With PET-MAD-S 1.6 (machine-learned potential), we obtain for the (11-20) trigonal Ga2PAs surface (#156) (film 5.9 angstroms in thickness) a surface energy per unit area of 0.72 J m-2.
Calculations on a free-standing 2D crystal of monoclinic W2MoS4Se2 (#8) (1 monolayer) with PBE+D3(BJ) yield a mean nearest-neighbor separation of 2.432 Å, a distance between the outermost atomic planes of 3.493 Å, a unit-cell parameter a of 3.198 Å and a unit-cell parameter b of 16.59 Å.
With PBE+D4, we obtain for the (001) monoclinic lanthanum lutetium oxide surface (#11) (film 13.3 angstroms in thickness) (remark: doubtful: it includes the strain energy of another functional's geometry) a surface energy per unit area of 1.92 J m-2.
Calculations on a neutral Al-on-Ti antisite (Al_Ti) (site 3 of 3) in tetragonal Ti4Nb3Al9 (#123) (32-atom supercell) with PBEsol yield an average outward breathing displacement of the defect's nearest neighbours of -0.007 Å and a largest atomic shift in the host crystal of 0.110 Å.